Calculated properties

- Cd$_{6}$GaCr$_{16}$GeAsS$_{31}$ [Cm], (110) facet: DFT (r2SCAN) E$_{surf}$ 0.75 J/m2
- SiB12C2 [Cm], (010) surface: DFT (r2SCAN) E$_{surf}$ 2.92 J/m2
- Sc$_{2}$Nb$_{3}$Mn$_{9}$Al [Imma], (011) facet: DFT-PBEsol E$_{surf}$ 2.64 J/m2
- Fe$_{9}$Ge [C2], (20$\bar{1}$) facet: DFT (r2SCAN) E$_{surf}$ 2.05 J/m2